Calculated properties

Within r2SCAN ΔSCF on r2SCAN+rVV10 geometries, a C atom (bonded to H, 2 C and Mg; one of 6 alike) of intact adsorbed MgCp2 on amorphous SiO2 with a surface OH density of 4.1 nm⁻² (coverage 0.69 per nm²) (remark: not checked against measurements; one small patch, and a learned potential made the glass; the surface is metastable, as it has a lower form; partly dissociated, with a bond stretched by over 18%) is found to have a core-level C 1s binding-energy shift (relative to C bonded to H, 2 C and Mg in gaseous MgCp2) of -1.16 eV, an initial-state part of the C 1s shift (relative to C bonded to H, 2 C and Mg in gaseous MgCp2) of -0.38 eV and a final-state (screening) part of the C 1s shift (relative to C bonded to H, 2 C and Mg in gaseous MgCp2) of -0.78 eV.